Simulation summary

At the HSE06 ΔSCF on r2SCAN+rVV10 geometries level, a surface O atom (bonded to Si, and to Al of the adsorbate; 0.3 Å below the adsorbate-free surface's top heavy atom) beside the adsorbed product of the step O-AlMe2* + N2H4 → O-AlMe(NHNH2)* + CH4 (earlier: AlMe3 monomer binds at O-H and loses Me as CH4) on α-cristobalite SiO2(101) with 4.9 single silanols per nm² (coverage 0.61 per nm²) (remark: its lab check passed, but had no case like this; the product may have lower forms) shows an E_B(O 1s) (adsorbate-free surface E_vac = 0, calibrated to one experimental line) of 536.80 eV and an E_B(O 1s) − E_B(substrate O 1s) of -1.15 eV.
At the r2SCAN level, the C-Y pair (C_{O}–Y_{Hf}) in HfO2 (hafnium oxide) [#29] (charge +1, at a 3-fold site of O, C1 symmetry, local vibrational mode: the only one) (remark: its lab check passed, but had no case like this) shows a harmonic vibrational frequency shift on substituting ¹³C for the defect's ¹²C of -30.4 cm-1.